DFT results

Ti₂CGe MAX phase [No. 194], +0.75% strain applied along the [0001] axis by PBEsol -> mean strain normal to the load axis -0.199 %
MgBe₂N₂ [No. 164], +0.5% strain applied along the [0001] axis by PBEsol -> mean strain normal to the load axis -0.066 %
ScInAlN₃ [No. 156], +2% strain applied along the [0001] axis by PBEsol -> mean strain normal to the load axis -0.340 %
α-Zr [No. 194], +2.4% strain applied along the [112̄0] axis by PBEsol -> mean strain normal to the load axis -0.907 %
ZrSiC₂ [No. 160], +0.75% strain applied along the [0001] axis by PBEsol -> mean strain normal to the load axis -0.188 %
BaAlGeH [No. 156], -1.6% strain applied along the [0001] axis by PBEsol -> mean strain normal to the load axis 0.286 %
SrMg₂N₂ [No. 164], +0.8% strain applied along the [112̄0] axis by PBEsol -> mean strain normal to the load axis -0.177 %
CuAu-ordered Ga₀.₅Al₀.₅As, -0.8% strain applied along the [001] axis by PBEsol -> mean strain normal to the load axis 0.261 %